Simulation summary

[PET-OMat-S (machine-learned potential)] La4PdPt3Si4 (P1), P1 configuration: shear modulus (VRH average) = 26.10 GPa, Young's modulus (Voigt–Reuss–Hill average) = 72.02 GPa, maximum zone-centre phonon frequency ω_max of the modelled cell = 325.4 1/cm, ΔE relative to the C2 configuration = 0.035 meV/atom, Poisson's ratio (Hill) = 0.380, longitudinal wave speed cL in a polycrystal = 4.004 km s⁻¹
[PET-OMat-S (machine-learned potential)] MoFe8 (I4/mmm): shear modulus (VRH average) = 69.30 GPa, Young's modulus (Voigt–Reuss–Hill average) = 156.7 GPa, elastic stiffness constant C11 = 204.0 GPa, elastic stiffness constant C12 = -63.26 GPa, elastic stiffness constant C13 = 60.17 GPa, elastic stiffness constant C33 = 129.1 GPa
[SevenNet-0 (machine-learned potential)] K2HgSiTe4 (P4_2/mcm), ordered, space group P-42m, 0% unlike pairs: shear modulus (VRH average) = 7.50 GPa, Young's modulus (Voigt–Reuss–Hill average) = 19.49 GPa, maximum zone-centre phonon frequency ω_max of the modelled cell = 342.2 1/cm, ΔE relative to the I-42m configuration = 58.55 meV/atom, Poisson's ratio (Hill) = 0.299, longitudinal wave speed cL in a polycrystal = 2.280 km s⁻¹
[PET-OMat-S (machine-learned potential)] Pd4In3Sn3 (P-1): shear modulus (VRH average) = 22.62 GPa, Young's modulus (Voigt–Reuss–Hill average) = 61.86 GPa, maximum zone-centre phonon frequency ω_max of the modelled cell = 173.2 1/cm, ΔE relative to the P2/c configuration = -1.699 meV/atom, Poisson's ratio (Hill) = 0.368, longitudinal wave speed cL in a polycrystal = 3.500 km s⁻¹
[PET-MAD-S 1.6 (machine-learned potential)] MgHg2Te3 (Imm2): shear modulus (VRH average) = 10.98 GPa, Young's modulus (Voigt–Reuss–Hill average) = 30.05 GPa, Poisson's ratio (Hill) = 0.369, longitudinal wave speed cL in a polycrystal = 2.875 km s⁻¹, polycrystalline transverse sound velocity = 1.309 km s⁻¹, Debye temperature from elastic constants = 134.4 K
[SevenNet-l3i5 (machine-learned potential)] Fe4CoPd2Ni (I4/mmm): shear modulus (VRH average) = 42.43 GPa, Young's modulus (Voigt–Reuss–Hill average) = 116.7 GPa, elastic stiffness constant C11 = 237.2 GPa, elastic stiffness constant C12 = 86.74 GPa, elastic stiffness constant C13 = 124.3 GPa, elastic stiffness constant C33 = 260.6 GPa
[PET-OMat-S (machine-learned potential)] FeAu9Cu2 (P4/mmm): shear modulus (VRH average) = 20.52 GPa, Young's modulus (Voigt–Reuss–Hill average) = 58.64 GPa, elastic stiffness constant C11 = 153.5 GPa, elastic stiffness constant C12 = 128.9 GPa, elastic stiffness constant C13 = 128.7 GPa, elastic stiffness constant C33 = 153.7 GPa
[r²SCAN] InGaMgSe4 (R3m): shear modulus (VRH average) = 17.74 GPa, Young's modulus (Voigt–Reuss–Hill average) = 46.38 GPa, elastic stiffness constant C11 = 81.78 GPa, elastic stiffness constant C12 = 36.07 GPa, elastic stiffness constant C13 = 21.58 GPa, elastic stiffness constant C33 = 52.64 GPa
[DFT-LDA] NaAuSe (P63/mmc): shear modulus (VRH average) = 12.62 GPa, Young's modulus (Voigt–Reuss–Hill average) = 34.75 GPa, elastic stiffness constant C11 = 123.8 GPa, elastic stiffness constant C12 = 103.8 GPa, elastic stiffness constant C13 = 19.07 GPa, elastic stiffness constant C33 = 33.40 GPa
[MACE-MPA-0 (machine-learned potential)] Cd5ZnS5Te (P3m1): shear modulus (VRH average) = 14.41 GPa, Young's modulus (Voigt–Reuss–Hill average) = 39.19 GPa, elastic stiffness constant C11 = 62.77 GPa, elastic stiffness constant C12 = 37.36 GPa, elastic stiffness constant C13 = 33.86 GPa, elastic stiffness constant C33 = 87.71 GPa
[MACE-MPA-0 (machine-learned potential)] ScRu2BP (Cmcm), in the unit cell of YRu2BP: shear modulus (VRH average) = 46.29 GPa, Young's modulus (Voigt–Reuss–Hill average) = 125.5 GPa, Poisson's ratio (Hill) = 0.356, longitudinal wave speed cL in a polycrystal = 5.710 km s⁻¹, polycrystalline transverse sound velocity = 2.700 km s⁻¹, Debye temperature from elastic constants = 365.9 K
[PET-OMat-S (machine-learned potential)] Co5Si6 (Immm): shear modulus (VRH average) = 50.03 GPa, Young's modulus (Voigt–Reuss–Hill average) = 137.7 GPa, Poisson's ratio (Hill) = 0.376, longitudinal wave speed cL in a polycrystal = 6.383 km s⁻¹, polycrystalline transverse sound velocity = 2.842 km s⁻¹, Debye temperature from elastic constants = 425.6 K
[PET-OMat-S (machine-learned potential)] Co2Cu3Al3 (Pmmm): shear modulus (VRH average) = 42.80 GPa, Young's modulus (Voigt–Reuss–Hill average) = 116.5 GPa, Poisson's ratio (Hill) = 0.361, longitudinal wave speed cL in a polycrystal = 5.476 km s⁻¹, polycrystalline transverse sound velocity = 2.552 km s⁻¹, Debye temperature from elastic constants = 370.6 K
[PET-OMat-S (machine-learned potential)] Na3Ba3Sb2Bi (P-62m): shear modulus (VRH average) = 15.76 GPa, Young's modulus (Voigt–Reuss–Hill average) = 38.77 GPa, elastic stiffness constant C11 = 38.53 GPa, elastic stiffness constant C12 = 12.52 GPa, elastic stiffness constant C13 = 16.35 GPa, elastic stiffness constant C33 = 51.13 GPa
[MACE-MPA-0 (machine-learned potential)] Co3Ni (R-3m): shear modulus (VRH average) = 103.9 GPa, Young's modulus (Voigt–Reuss–Hill average) = 266.6 GPa, elastic stiffness constant C11 = 369.6 GPa, elastic stiffness constant C12 = 136.8 GPa, elastic stiffness constant C13 = 111.0 GPa, elastic stiffness constant C33 = 384.8 GPa
[MACE-MPA-0 (machine-learned potential)] FePtNi14 (Amm2): shear modulus (VRH average) = 91.61 GPa, Young's modulus (Voigt–Reuss–Hill average) = 240.2 GPa, Poisson's ratio (Hill) = 0.311, longitudinal wave speed cL in a polycrystal = 5.826 km s⁻¹, polycrystalline transverse sound velocity = 3.053 km s⁻¹, Debye temperature from elastic constants = 452.7 K